- Pt3Pd3Zn (#176): HISS N(E) within ~0.4 eV of E_F 0.841 states/eV per atom
- CaAuZn2Ge (I4mm), neutral Ca-on-Au antisite, 25-atom cell: HSE06 N(E) within ~0.4 eV of E_F 0.270 states/eV per atom
- Mg3Zr2 (#166): AM05 N(E) within ~0.4 eV of E_F 0.800 states/eV per atom
- Zr2Ti3NbN6 (#25): r2SCAN+D3(BJ)-ATM N(E) within ~0.4 eV of E_F 0.412 states/eV per atom
- Sr2PdIn2Sn4 (#139): r2SCAN N(E) within ~0.4 eV of E_F 0.467 states/eV per atom
- TaMoIr2 (P4/mmm), neutral Ta vacancy, 32-atom cell: r2SCAN N(E) within ~0.4 eV of E_F 0.824 states/eV per atom
- Mn2CoNi9 (#123): r2SCAN N(E) within ~0.4 eV of E_F 0.724 states/eV per atom, spin polarization around the Fermi energy -56.62 %, max. atomic spin moment m_s 3.645 Bohr magnetons
- HfCoPtIn (#160), substitutional mercury impurity at the indium site, 1 of 8 replaced: HSE06 N(E) within ~0.4 eV of E_F 0.225 states/eV per atom, net spin magnetic moment per cell 0.037 Bohr magnetons, max. atomic spin moment m_s 1.869 Bohr magnetons
- Hf4MoC3N2 (#166): SG4 N(E) within ~0.4 eV of E_F 0.254 states/eV per atom
- LaNiGa3 (#107): PBEsol N(E) within ~0.4 eV of E_F 0.501 states/eV per atom
- samarium(III) sulfide (#62), (001) slab, thickness t = 7.5 Å: PBEsol N(E) within ~0.4 eV of E_F 2.928 states/eV per atom, spin polarization around the Fermi energy 99.67 %, max. atomic spin moment m_s 5.194 Bohr magnetons
- Au2Ag7InSn2 (#156), neutral missing gold atom (next to 6 Ag and 6 Au), 48-atom simulation cell: r2SCAN+SOC N(E) within ~0.4 eV of E_F 0.298 states/eV per atom
- uranium oxysulfide (#129), substitutional bromine impurity at the sulfur site, 1 of 8 replaced: optPBE-vdW (remark: doubtful) N(E) within ~0.4 eV of E_F 1.643 states/eV per atom, spin polarization around the Fermi energy 92.73 %
- Li6Zn5Sn (#71): HSE06 N(E) within ~0.4 eV of E_F 0.229 states/eV per atom
- Rb2PdF5 (P4/mmm): TM N(E) within ~0.4 eV of E_F 0.076 states/eV per atom
- Sc4BiTe3 (I4/mmm), Mn substituting for Bi, 1 in 4: HISS N(E) within ~0.4 eV of E_F 0.350 states/eV per atom
- Ru2IrCuAl4 (#123), substitutional cadmium impurity at the aluminum site, 1 of 16 replaced: r2SCAN-L N(E) within ~0.4 eV of E_F 0.353 states/eV per atom
- michenerite (PdBiTe): SCAN+rVV10 N(E) within ~0.4 eV of E_F 0.435 states/eV per atom
- FePd7 (#225), neutral missing iron atom, 32-atom simulation cell: HSE06 N(E) within ~0.4 eV of E_F 0.528 states/eV per atom, spin polarization around the Fermi energy -68.21 %, net spin magnetic moment per cell 22.18 Bohr magnetons, max. atomic spin moment m_s 3.889 Bohr magnetons
- V3Mo3B4 (C2), Zr substituting for V (12-fold site), 1 in 9: LDA N(E) within ~0.4 eV of E_F 0.453 states/eV per atom
- ordered Sn0.2Ge0.8 (#8), neutral missing germanium atom (site 3 of 8), 30-atom simulation cell: PBEsol (remark: doubtful: a label or description may not fit the structure that was computed) N(E) within ~0.4 eV of E_F 0.240 states/eV per atom
- La2Hf (#71): LAK N(E) within ~0.4 eV of E_F 1.383 states/eV per atom
- La3YNi14 (R3m): r2SCAN N(E) within ~0.4 eV of E_F 0.820 states/eV per atom, spin polarization around the Fermi energy -33.95 %, max. atomic spin moment m_s 0.447 Bohr magnetons, formation energy referenced to the R-3m phases of Y2Ni7 and La2Ni7 6.760 meV per atom
- CaRh3Sn2 (#183), substitutional tantalum impurity at the calcium site, 1 of 6 replaced: LDA N(E) within ~0.4 eV of E_F 0.501 states/eV per atom